Simulation summary

Within HSE06, the As_N-Mn_Ga associate in wurtzite GaN (P6_3mc, hexagonal) (charge +2, spin 1, about C3v symmetry, nucleus: Ga with 4 N at 1.93 to 1.95 Å, 5.82 Å from the atom with the most spin, mean of 6 alike) (remark: the isotropic part lacks core polarization) is found to have an A_iso(⁶⁹Ga) of 2.14 MHz and an axial hyperfine coupling constant b of ⁶⁹Ga (with A∥ = a + 2b) of 0.08 MHz.

Within PBEsol on HSE06 geometries, a Sr_Ga center in beta-Ga2O3 (C2/m, monoclinic) (charge 0, spin 1/2, on the Ga site with 6 O at a mean 2.00 Å, about C1 symmetry, nucleus: Ga with 6 O at 1.93 to 2.06 Å, 4.1 Å from the atom with the most spin) (remark: a lower, rearranged state exists; the isotropic part lacks core polarization) is found to have an A_iso(⁶⁹Ga) of -22.5 MHz and an axial hyperfine coupling constant b of ⁶⁹Ga (with A∥ = a + 2b) of 1.98 MHz.